Simulation summary

1. iridium (Ir) (Fm3̄m, no. 225), phosphorus atoms randomly occupying iridium lattice sites, concentration of 2.9 per 100 host sites: r2SCAN on PBEsol geometries rough share of the projected density of states at the Fermi level (on Ir) 99 %, rough share of the projected density of states at the Fermi level (on P) 1 %
2. amorphous mixed oxide of indium, gallium and zinc in the atomic proportions 3:1:2, O atom (bonded to 3 In at 2.07 to 2.14 Å), defect-free quenched configuration #1: r2SCAN with semicore states (remark: such values missed their lab check; a learned potential made the glass) quadrupole coupling C_Q of ¹⁷O 4.98 MHz
3. gaseous Ta(NtBu)H2⁻, triplet, anion of: (tert-butylimido)dihydridotantalum: ωB97X-D3(BJ) (remark: a ground state's spin is unsure) Ta-N distance 1.808 Å, Ta-H distance (center to ligand) 1.898 Å, H-Ta-H angle 122 degrees, H-Ta-N angle 119 degrees
4. low-density amorphous structure of InGaZnO₄ at 5.24 grams per cubic centimetre, Ga atom (neighbours O at 1.92, 1.93, 2.03 and 2.15 Å; H at 1.59 Å; nearest metal Zn at 2.95 Å; 1.59 Å from the defect) at an O vacancy holding two H (charge 0; as two H on metals; the missing O was bonded to 2 Ga and 1 Zn; nearest metals Ga at 1.9 Å, Zn at 2.1 Å, Ga at 2.2 Å, In at 3.4 Å and Ga at 3.7 Å): LAK ΔSCF on r2SCAN geometries (remark: not checked against measurements; a learned potential made the glass) core-level Ga 2p binding-energy shift (relative to its element's mean in the defect-free film) 0.35 eV
5. reaction AlH(N(CH3)3)* → Al(N(CH3)3)* + H* on Al-terminated Al3Ti(110): harmonic transition-state theory on rev-vdW-DF2 (remark: this method missed its lab check on barriers; the saddle has no imaginary mode on a rigid slab) log10 of the forward rate constant in s⁻¹ (200 °C) 7.4, log10 of the forward rate constant in s⁻¹ (300 °C) 8.3, log10 of the forward rate constant in s⁻¹ (400 °C) 9.0, log10 of the backward rate constant in s⁻¹ (300 °C, per site at unit coverages) 9.5
6. elementary step CH₂OH* + * → HCHO* + H* on Pt(111): rev-vdW-DF2 (remark: this method missed its lab check) activation barrier from the adsorbed reactant 0.75 eV
7. amorphous In-Ga-Zn oxide (In:Ga:Zn = 2:1:1), In atom (bonded to 5 O at 2.06 to 2.47 Å), defect-free, quenched sample 1: HSE06 on r2SCAN geometries (remark: such values missed their lab check, which had only other elements; a learned potential made the glass) quadrupole coupling C_Q of ¹¹⁵In 298 MHz
8. amorphous oxide of In and Zn in the atomic ratio 1:3, O atom (bonded to 3 In and 1 Zn; 2.27 Å from the defect) at interstitial H (charge +1; as a hydroxyl; nearest metals Zn at 2.4 Å, Zn at 2.4 Å, Zn at 2.4 Å, In at 2.5 Å and In at 2.7 Å): DFT-r2SCAN (remark: such values missed their lab check; a learned potential made the glass) quadrupole coupling C_Q of ¹⁷O 2.01 MHz, field-gradient asymmetry η 0.51
9. zinc-blende AlAs (F-43m), Si on Al's site next to interstitial H, in its lowest form at each charge: DD-r2SCAN (remark: the pair may not be bound; not checked against measurements) transition level above valence band (+2/0) 0.60 eV, pressure coefficient of the transition level's height above the valence band (+2/0) -28 meV/GPa, pressure coefficient of the transition level's depth below the conduction band (+2/0) 9 meV/GPa
10. amorphous oxide of In and Zn in the atomic ratio 2:1, In atom (bonded to 6 O; 3.16 Å from the defect) at interstitial H (charge -1; as H on metal; nearest metals Zn at 1.7 Å, In at 1.8 Å, Zn at 3.0 Å, In at 3.2 Å and In at 3.3 Å): LAK on r2SCAN geometries (remark: such values missed their lab check, which had only other elements; a learned potential made the glass; usually not the lowest form at this charge; the sign means little, as η is near 1) quadrupole coupling C_Q of ¹¹⁵In 172 MHz
11. adlayer of MeCp on Hf/N-terminated HfN(100), slab area 1.54 × 10⁻¹⁴ cm² per cell: rev-vdW-DF2 work function (2.6 per nm²) 3.01 eV, mean Bader charge per adsorbate (2.6 per nm²) -0.68 e, work function (3.2 per nm²) 3.54 eV, mean Bader charge per adsorbate (3.2 per nm²) -0.63 e
12. elemental silicon-I, B(Si)–Fᵢ complex, charge 0, C1 but nearly Cs symmetry, atom: the defect's F, with 2 Si as neighbours: DFT-r2SCAN on-site force constant (stiffest axis, with all other atoms held) 20.8 eV/Å², on-site force constant (middle axis, with all other atoms held) 0.95 eV/Å², on-site force constant (softest axis, with all other atoms held) 0.91 eV/Å²